## Co7Fe (#123)
PET-OMat-S (machine-learned potential) results
heat of formation: 0.0 eV/atom

## SeTe5Zn6 (#8)
PBE+D3 results
remark: doubtful: it includes the strain energy of another functional's geometry
heat of formation: -0.5 eV/atom

## N7Sc6Y (#166)
PET-OMAD-S (machine-learned potential) results
heat of formation: -2.0 eV/atom

## N2OZr2 (#139)
SevenNet-0 (machine-learned potential) results
heat of formation: -2.0 eV/atom

## In3PSb2 (#156)
PET-OMat-S (machine-learned potential) results
heat of formation: -0.1 eV/atom

## K2ClBr (P4/mmm)
revPBE results
remark: doubtful: it includes the strain energy of another functional's geometry
heat of formation: -1.8 eV/atom

## Ru3Si2 (#187)
LDA results
heat of formation: -0.1 eV/atom

## BiMnO6Sr2 (#225)
r2SCAN results
remark: doubtful: it includes the strain energy of another functional's geometry
heat of formation: -2.2 eV/atom